[rev-vdW-DF2] Al(CH3CH(CH2)CH3)(EtCp) adsorbed on Al/Ru-terminated RuAl(110) (remark: an adsorbate's ring lies on the surface, and has nearly left its metal; some starts fell apart, so it may be short-lived): smallest bond length between Al of the adsorbate and Ru of the surface = 2.52 Å, shortest bond from adsorbate Al to surface Al = 2.60 Å, smallest bond length between C of the adsorbate and Ru of the surface = 2.23 Å, smallest bond length between C of the adsorbate and Al of the surface = 2.27 Å, longest intra-adsorbate Al-C bond length = 2.23 Å, longest intra-adsorbate C-C bond length = 1.53 Å